* Pb$_3$HfTi$_2$O$_9$ (#65), at 8 GPa: SCAN hole effective mass (harmonic mean over directions) 0.435 mₑ
* CdZn$_5$S$_3$Se$_3$ (#8): PBE hole effective mass (harmonic mean over directions) 0.336 mₑ
* InGaAlP3 (Imm2), +2% biaxial strain in the (001) plane: revPBE hole effective mass (harmonic mean over directions) 0.225 mₑ, strain energy 5.950 meV atom⁻¹, average of the two in-plane principal stresses (tension taken as positive) 2.077 GPa
* ScGaMgO4 (R3m): LAK hole effective mass (harmonic mean over directions) 1.458 mₑ
* ordered Sb$_2$Se$_{0.5}$S$_{2.5}$ (#11): PBEsol hole effective mass (harmonic mean over directions) 1.457 mₑ
* PbCaTiSnO$_6$ (#216): PBE (remark: doubtful) hole effective mass (harmonic mean over directions) 1.343 mₑ
* GeSiO4 (P21): PBEsol (remark: doubtful) hole effective mass (harmonic mean over directions) 2.713 mₑ
* Ag$_2$LiCl$_2$Br (#156): GLLB-SC (remark: doubtful) hole effective mass (harmonic mean over directions) 0.787 mₑ
* SrSnO$_3$ (#127), -2.25% biaxial strain in the (001) plane, other dimensions held: PBE hole effective mass (harmonic mean over directions) 0.992 mₑ, strain energy 15.05 meV atom⁻¹, average of the two in-plane principal stresses (tension taken as positive) -7.813 GPa
* In5Al3N8 (C2/m), -0.5% biaxial strain in the (010) plane: r²SCAN hole effective mass (harmonic mean over directions) 0.694 mₑ, strain energy 0.904 meV atom⁻¹, average of the two in-plane principal stresses (tension taken as positive) -2.336 GPa
* α-quartz SiO$_2$ (#152), +1.2% biaxial strain in the (0001) plane: PW91 (remark: doubtful) hole effective mass (harmonic mean over directions) 3.342 mₑ
* Na2GeO3 (Cmc21), -1.5% biaxial strain in the (001) plane: WC hole effective mass (harmonic mean over directions) 3.284 mₑ
* WMo3S8 (Imm2), +0.8% biaxial strain in the (010) plane: vdW-DF-cx hole effective mass (harmonic mean over directions) 0.637 mₑ
* LaZnPO (#129), +1% biaxial strain in the (100) plane, other dimensions held: PBE hole effective mass (harmonic mean over directions) 0.420 mₑ, strain energy 1.777 meV atom⁻¹, average of the two in-plane principal stresses (tension taken as positive) 1.651 GPa
* Ge3N4 (P31c), +2% biaxial strain in the (0001) plane: LDA (remark: doubtful) hole effective mass (harmonic mean over directions) 1.324 mₑ
* demicheleite-(Br) (BiSBr), +2% biaxial strain in the (010) plane: PBE+D3(BJ) (remark: doubtful) hole effective mass (harmonic mean over directions) 1.063 mₑ